DFT results

Compound & Space group & System & Theory & Remark & Elastic constant C44 [GPa] & Poisson's ratio (Hill average) & Longitudinal speed of sound in a polycrystal [km/s] & Transverse speed of sound in a polycrystal [km/s] & Elastic Debye temperature [K] \\
\hline
Ga₄P₂AsSb & P4̄2m, tetragonal & with the lattice vectors of In₄P₂AsSb & PBE & doubtful & 27.66 & 0.006 & 3.673 & 2.589 & 270.3 \\